one H sitting in an O vacancy of amorphous In-Zn oxide having In:Zn = 1:1, site-averaged, Fermi level at the conduction band minimum (n-type limit), ½O₂ and ½H₂ references; HSE06 (relaxed in HSE06) (remark: a learned potential made the glass; not checked against measurements); formation energy (charge +1) 2.60 eV
SiOC(CH3)(CHC(CH3)(O)) adsorbed on Si-terminated MnP-type RhSi(011) (axes b < a < c); rev-vdW-DF2 (remark: this method missed its lab check); formation energy (against CH4(g), H2O(g), SiH4(g) and H2(g)) 2.94 eV
reaction ZrHF₃(g) → ZrF₃(g) + H(g); ωB97M-V//ωB97X-D3(BJ) (remark: not checked against measurements); bond dissociation energy at 0 K 3.16 eV
interstitial Mo in a-SiCN:H with 39 at.% H, q = +3, ensemble mean over amorphous models, lowest-energy site in each; DFT (r2SCAN) (remark: this method missed its lab check; the glass is a bond-switching model); distance from Mo to its nearest atom 1.90 Å